| crystal | space group | case | method | remark | γ_surf [J/m^2] | measured |
|---|---|---|---|---|---|---|
| orthorhombic Sr5CaZn6 | Cmmm, no. 65 | (010)-oriented surface, 8.0 Å film | HSE06 hybrid DFT | doubtful: it includes the strain energy of another functional's geometry | 0.57 | - |
| ZrRuAl | Cmcm | (100) surface, 8.2 Å film | r2SCAN meta-GGA | - | 2.06 | - |
| tetragonal MgNbZn2 | P4/mmm, no. 123 | (110)-oriented surface, 8.3 Å film | HSE06 hybrid DFT | doubtful: it includes the strain energy of another functional's geometry | 1.37 | - |
| trigonal RuCo3 | P-3m1, no. 164 | (10-10)-oriented surface, 4.4 Å film | DFT (PBEsol) | - | 2.67 | - |
| monoclinic CdHg2Zn2Te5 | C2, no. 5 | (100)-oriented surface, 5.0 Å film | r2SCAN meta-GGA | - | 0.30 | - |
| rhombohedral CaCu2Al | R3m, no. 160 | (11-20)-oriented surface, 4.2 Å film | HSE12s | doubtful: it includes the strain energy of another functional's geometry | 0.97 | - |
| ZrNiCuAl | P-6m2 | (11-20) surface, 6.2 Å film | r2SCAN meta-GGA | - | 2.05 | - |
| orthorhombic MoPd5 | Cmmm, no. 65 | (010)-oriented surface, 5.8 Å film | DFT (PBEsol) | - | 1.70 | - |
| monoclinic CoMnS3 | P21/m, no. 11 | (010)-oriented surface, 9.8 Å film | PET-OMat-S (machine-learned potential) | - | 0.64 | - |
| Ru2Co3Ni | P3m1 | (11-20) surface, 7.8 Å film | HSE06 hybrid DFT | doubtful: it includes the strain energy of another functional's geometry | 2.20 | - |
| HfSb2 | I4/mcm | (101) surface, 11.3 Å film | HSE06 hybrid DFT | doubtful: it includes the strain energy of another functional's geometry | 1.08 | - |
| orthorhombic TiWB2 | Amm2, no. 38 | (110)-oriented surface, 6.6 Å film | PET-MAD-S 1.6 (machine-learned potential) | - | 3.39 | - |
| monoclinic MgCdZnTe3 | Cm, no. 8 | (010)-oriented surface, 6.7 Å film | PET-OMat-S (machine-learned potential) | - | 0.26 | - |
| orthorhombic Ba2SrAg | Pnma, no. 62 | (010)-oriented surface, 11.1 Å film | r2SCAN meta-GGA | - | 0.37 | - |
| TiCu2 | P6/mmm | (10-10) surface, 14.5 Å film | DFT-LDA | doubtful: it includes the strain energy of another functional's geometry | 2.51 | - |
| orthorhombic Ca3InN3 | Cmcm, no. 63 | (001)-oriented surface, 12.5 Å film | SevenNet-l3i5 (machine-learned potential) | - | 0.52 | - |
| NaCdAs | Pnma | (001) surface, 12.0 Å film | DFT-LDA | doubtful: it includes the strain energy of another functional's geometry | 0.64 | - |
| NbIr3 | P63/mmc | (10-10) surface, 9.6 Å film | DFT-LDA | doubtful: it includes the strain energy of another functional's geometry | 3.36 | - |
| Ta5Ru | C2/m | (100) surface, 19.4 Å film | OFR2 | doubtful: it includes the strain energy of another functional's geometry | 3.30 | - |
| hexagonal CsScS2 | P63/mmc, no. 194 | (11-20)-oriented surface, 5.7 Å film | r2SCAN meta-GGA | - | 0.53 | - |
| monoclinic NbW3Mo6 | P21/m, no. 11 | (010)-oriented surface, 8.9 Å film | HSEsol | doubtful: it includes the strain energy of another functional's geometry | 3.58 | - |
| ZrTaSi | I4/mmm | (001) surface, 14.6 Å film | DFT (PBEsol) | - | 1.99 | - |
| rhombohedral InAlTe2 | R3m, no. 160 | (11-20)-oriented surface, 8.1 Å film | DFT (PBEsol) | - | 0.22 | - |
| orthorhombic Mg2LaPt | Cmcm, no. 63 | (010)-oriented surface, 5.2 Å film | r²SCAN+SOC | doubtful: it includes the strain energy of another functional's geometry | 0.86 | - |
| tetragonal Ag2Zn2Sn | P4/mbm, no. 127 | (100)-oriented surface, 11.8 Å film | DFT (PBEsol) | - | 0.71 | - |
| tetragonal BaAu2GaAl | I-4m2, no. 119 | (100)-oriented surface, 6.7 Å film | HSE06 hybrid DFT | doubtful: it includes the strain energy of another functional's geometry | 0.79 | - |
| orthorhombic K2LiInAs2 | Cmce, no. 64 | (110)-oriented surface, 9.9 Å film | DFT (PBEsol) | - | 0.50 | - |
| cubic CoPt3 | Pm-3m, no. 221 | (111)-oriented surface, 6.6 Å film | optB88-vdW | doubtful: it includes the strain energy of another functional's geometry | 2.01 | - |
| tetragonal IrRhCoAl3 | P4mm, no. 99 | (110)-oriented surface, 4.2 Å film | r²SCAN+rVV10 | - | 2.47 | - |
| Fe6PtPdNi2 | P4mm | (110) surface, 7.5 Å film | BEEF-vdW | doubtful: it includes the strain energy of another functional's geometry | 2.01 | - |
| cubic TiV2Mo | F-43m, no. 216 | (110)-oriented surface, 6.5 Å film | HSE06 hybrid DFT | doubtful: it includes the strain energy of another functional's geometry | 2.42 | - |
| hexagonal close-packed titanium | - | (10-11)-oriented surface, 19.8 Å film | WC | doubtful: it includes the strain energy of another functional's geometry | 2.08 | Ti (P63/mmc): mean surface energy = 1.7 J/m² |